Si dangling bond back-bonded to three C atoms near the Al₂O₃/4H-SiC(0001) interface, 0.8 Å into the 4H-SiC from interface 1, the Si face, (0001), of 4H-SiC against Al2O3, total charge 0, reaction: Si• + H2O → Si-OH + H
functional: HSE
remark: one path at one site in one model; an end point may not be fully relaxed; the path dips below its end; not checked against measurements
formation energy of the final state from the neutral dangling bond and gas-phase H₂O: -0.31 eV

In dangling bond with two P and one O back bonds near the interface between Al₂O₃ and In-terminated InP(001), 0.4 Å into the InP from interface 2, the lower cation-terminated (001) face of InP against Al2O3, total charge 0, reaction: In• + H2O → In-OH + H
functional: RPBE
remark: one path at one site in one model; the released atom ends up bonded, not free; the products have a lower arrangement; not checked against measurements
formation energy of the final state from the neutral dangling bond and gas-phase H₂O: 1.23 eV

Si dangling bond bonded to two O atoms and one Si atom near the interface between SiO₂ and Si(110), 1.4 Å into the amorphous SiO2 from interface 1, total charge 0, reaction: Si• + H2O → Si-OH + H
functional: LC-ωPBE
remark: one path at one site in one model; the released atom ends up bonded, not free; an end point may not be fully relaxed; not checked against measurements
formation energy of the final state from the neutral dangling bond and gas-phase H₂O: -0.57 eV

Si dangling bond (backed by two O and one Ge) near the interface of SiO2 on Ge(001), 1.1 Å into the amorphous SiO2 from interface 2, total charge 0, reaction: Si• + H2O → Si-OH + H
functional: r²SCAN+rVV10
remark: one path at one site in one model; the released atom ends up bonded, not free; not checked against measurements
formation energy of the final state from the neutral dangling bond and gas-phase H₂O: -1.01 eV